Crystal; Symmetry; Method; Result
monoclinic Al2ZnTe2Se2; #5; r2SCAN+rVV10; computed smallest same-k valence-to-conduction gap with SOC 1.81 eV
monoclinic LaCaB5O10; #14; DFT-r2SCAN; cell volume per atom 9.9 Å³/atom
orthorhombic Al4Pd4Ba3; #63; DFT-r2SCAN; E_f -0.69 eV atom⁻¹
trigonal MnPbSrCl6; #163; r2SCAN+U+rVV10; VB1–VB2 splitting in the spin channel of the VBM 0.23 eV